Calculations on SnAg2Se2Te (space group No. 36) (at 1.5 GPa) with PBEsol yield a calculated VBM–CBM gap of 0.00 eV.

With DD-r²SCANH, we obtain for WZrCaO6 (space group No. 149) a calculated VBM–CBM gap of 5.71 eV.

Calculations on Zn3Ta2Hf (space group No. 123) with HSEsol yield a calculated VBM–CBM gap of 0.00 eV.

Calculations on Pb3Sr4O10 (space group No. 139) (on the lattice of Sr4Sn3O10) with HSE06 yield a calculated VBM–CBM gap of 1.21 eV.

With r²SCANh, we obtain for TlBa2SbO6 (space group No. 225) a calculated VBM–CBM gap of 1.03 eV.

Calculations on AgRb5O2Se (space group No. 123) (on the lattice of Rb5AgO2Te) with DD-r²SCANH yield a calculated VBM–CBM gap of 3.59 eV.

With r2SCAN, we obtain for ZnSc3O (space group No. 63) a calculated VBM–CBM gap of 0.00 eV.

With HSE06, we obtain for MnIr2Sn4 (space group R-3m) (remark: not the ground state; doubtful: it relaxed to a cell whose proportions differ from the given one's by over 8%) a calculated VBM–CBM gap of 0.00 eV.

With r²SCAN-L, we obtain for 1T-MoSe2 a calculated VBM–CBM gap of 0.00 eV. In experiments on MoSe2 (layer-type, P63/mmc), the band gap is 1.1 eV.

With TM, we obtain for PbSnBeMgAs4 (space group No. 5) (I-4 order) a calculated VBM–CBM gap of 0.45 eV.

Calculations on Ba2ZnAsBi (space group No. 11) (-3% biaxial strain in the (010) plane) with LDA yield a calculated VBM–CBM gap of 0.28 eV.

Calculations on C7H6N2 (space group P21) (at 1 GPa) with HSE06+D3 yield a calculated VBM–CBM gap of 4.29 eV.

With HSE06, we obtain for TaYO4 (space group No. 36) (on the lattice of BiTaO4) a calculated VBM–CBM gap of 4.93 eV. As measured, TaYO4 (phase not stated) has an optical gap of 5.1 eV (undoped, absorption and luminescence spectra).

With HSE06, we obtain for ZnSnTe2 (space group No. 186) a calculated VBM–CBM gap of 0.57 eV.

With PBEsol, we obtain for SrAgAuSiTe3Se (space group P1) a calculated VBM–CBM gap of 0.50 eV.

Calculations on ZnHgSeTe (space group No. 31) with r2SCAN (remark: doubtful: the gap is so narrow that the bands may be crossed or inverted) yield a calculated VBM–CBM gap of 0.06 eV.

Calculations on SnTl2Cl6 (space group No. 225) (+1.5% biaxial strain in the (001) plane, other dimensions held) with HSE06@PBE yield a calculated VBM–CBM gap of 3.51 eV.

With LDA (VWN), we obtain for PtFeSe (space group No. 164) (on the lattice of FeNiSe) a calculated VBM–CBM gap of 0.00 eV.

Calculations on Ga7N2P2As3 (space group R3m) (+2.4% shear strain between [0001] and [1-100]) with SG4 yield a calculated VBM–CBM gap of 0.00 eV.

Calculations on Zn4CdMgO6 (space group No. 156) with HSE06 yield a calculated VBM–CBM gap of 1.78 eV.

With HSE06+D3(BJ), we obtain for C27H22N2O (space group No. 2) (at 1 GPa) a calculated VBM–CBM gap of 2.55 eV.

Calculations on ZnTl2F4 (space group No. 139) (-1% biaxial strain in the (001) plane) with HSEsol yield a calculated VBM–CBM gap of 4.73 eV.

With r²SCAN+rVV10, we obtain for CuP2MoSe6 (space group No. 15) a calculated VBM–CBM gap of 0.52 eV.

Calculations on HfGa2-type Al2Ti (-1.5% biaxial strain in the (001) plane) with LAK yield a calculated VBM–CBM gap of 0.00 eV.